{"compound": "BaScIrO6", "space_group": "P312, trigonal", "method": "SevenNet-l3i5 (machine-learned potential)", "shear modulus (Hill average) [GPa]": 26.08, "Young's modulus (Hill average) [GPa]": 69.30, "elastic constant C11 [GPa]": 133.3, "elastic constant C12 [GPa]": 77.86, "elastic constant C13 [GPa]": 43.03, "elastic constant C33 [GPa]": 68.27}
{"compound": "TaCo2Al", "space_group": "Fm-3m", "system": "(110) surface, 6.2 Å film", "method": "DFT (r2SCAN)", "net moment [μB/atom]": 0.29}
{"compound": "Nb2Se3Te", "space_group": "P-6m2", "method": "vdW-DF-cx", "density of states within about 0.4 eV of the Fermi level [states/eV per atom]": 0.805}
{"compound": "KIn2ClBr2", "space_group": "I4/mmm, tetragonal", "method": "DFT (PBEsol)", "elastic Debye temperature [K]": 140.1}
{"compound": "Cs5CuBi2", "space_group": "R-3m", "system": "(11-20) surface, 12.9 Å film", "method": "HISS+SOC", "electron affinity [eV]": 1.65}
{"compound": "MnFe4", "space_group": "R-3m, rhombohedral", "method": "DFT (PBEsol)", "net moment [μB/atom]": 1.83}
{"compound": "In2Al9GeAs2Sb10", "space_group": "Pm, monoclinic", "system": "close dopant pair", "method": "hybrid DFT (HSE06)", "remark": "doubtful: it includes the strain energy of another functional's geometry", "interaction energy of the pair (negative for attraction) [eV]": 0.034}
{"compound": "Mn2Fe3Pd (010) surface", "space_group": "C2/m, monoclinic", "system": "t_film = 7.0 Å", "method": "DFT (PBEsol)", "remark": "doubtful", "net moment [μB/atom]": 1.33}